Computed values

DFT-r2SCAN predicts that Mn₃Co₂PtNi₂ (space group Fmm2, no. 42) (remark: doubtful: it relaxed to a cell whose proportions differ from the given one's by over 8%) has a net magnetic moment μ of 0.00 μB per atom. DFT-r2SCAN gives FeNi5 (space group P4/mmm) a net magnetic moment μ of 1.07 μB per atom. HISS predicts that cubic Laves phase PuPt₂ has a net magnetic moment μ of 1.71 μB per atom. DFT-r2SCAN predicts that CmPd₃ (space group Pm3̄m, no. 221) (-1.5% uniaxial strain parallel to [110]) has a net magnetic moment μ of 0.00 μB per atom. DFT-r2SCAN predicts that LaMnGe (space group Pmmn, no. 59) (spin spiral, turn angle 90°) has a net magnetic moment μ of 0.00 μB per atom. HLE17 predicts that MgCoIrSn (space group F4̄3m, no. 216) (+1.5% biaxial strain parallel to (110)) has a net magnetic moment μ of 0.28 μB per atom. HSEsol predicts that Ti₄MnSe₈ (space group R3̄m, no. 166) has a net magnetic moment μ of 0.38 μB per atom. DFT-HSE06 predicts that FeCo₄Pt₆Mn (space group Pmm2, no. 25) (remark: doubtful: it relaxed to a cell whose proportions differ from the given one's by over 8%) has a net magnetic moment μ of 1.60 μB per atom. rVV10 gives C₁₂H₂₀CoN₂O₁₂ (space group C2/m, no. 12) (pressure: 1.5 GPa) a net magnetic moment μ of 0.06 μB per atom. BEEF-vdW gives LiMnSbO (space group Pmma, no. 51) a net magnetic moment μ of 0.00 μB per atom. DFT-HSE06 predicts that NaLiVF₆ (space group P312, no. 149) has a net magnetic moment μ of 0.11 μB per atom. PBEsol+U predicts that RbCrSe2O8 (space group P-3) (spins up-up-down) has a net magnetic moment μ of 0.08 μB per atom. DFT-HSE06 gives FeRh₂Te₄ (space group P1̄, no. 2) a net magnetic moment μ of 0.00 μB per atom. DFT-PBEsol predicts that Ti₅MoCu₄ (space group P4/mmm, no. 123) (fixed Ti₅MoRu₄ cell) has a net magnetic moment μ of 0.25 μB per atom. HISS gives InGaCrAlO₆ (space group R3, no. 146) (parallel spins) a net magnetic moment μ of 0.30 μB per atom. DFT-r2SCAN predicts that Co₄Ga (space group I4/m, no. 87) (-3.6% equibiaxial strain in (001), other strain components zero) has a net magnetic moment μ of 1.29 μB per atom.